{"formula": "zincblende gallium(III) phosphide", "case": "complex of a N atom occupying a P lattice site and a P vacancy, charge -1, atom: P with 4 Ga at 2.34 to 2.44 Å, 3.8 Å from the defect", "xc": "r2SCAN ΔSCF", "remark": "such values missed their lab check, which had only other elements; one k-point can split like atoms by about 0.3 eV", "P 2p core-level shift relative to the perfect crystal [eV]": -0.49, "initial-state term of ΔEB(P 2p) (defective minus perfect crystal) [eV]": -0.41, "final-state term of the P 2p CLS (referenced to the defect-free bulk) [eV]": -0.08}